crystal; symmetry; functional; remark; electron effective mass [m0]
Al2InGaTe2SeS; #8; DFT (LDA); -; 0.32
Zn4S3Te; #121; DFT-PBEsol; -; 0.15
KNa2VSe4; #121; WC; -; 0.92
Gd3CuAg2O6; C2/m; DFT-r2SCAN; -; 0.60
Al4GaSb4As; #44; DFT-HSE06; -; 0.14
Ba3PCl3; #221; GLLB-SC; -; 0.49
Mg3VO4; P2/c; mTASK; doubtful; 2.58
SrYAgS2Se; #63; AM05; -; 0.78
Na3LuO3; #221; OFR2; -; 0.34
Ra3Sr3S2O4; #2; DFT (LDA); -; 0.55
Cs3NaMo2O8; P-3m1; DFT-PBEsol; -; 3.55
CsNaMg2AsP; #44; DFT-r2SCAN; -; 0.21